| Crystal | System | Theory | Remark | E$_{b}$/n relative to isolated gas-phase atoms (positive = bound) [eV] | Reaction energy for dissociation into adsorbed fragments of 2 and 2 atoms [eV] |
|---|---|---|---|---|---|
| a 4-atom Zn cluster on bare α-Al2O3(0001) | lowest form found, unreacted with the surface | HSE06+D3(BJ)//r2SCAN+rVV10 | the same calculation in r2SCAN+rVV10 missed its lab check | 0.78 | 0.78 |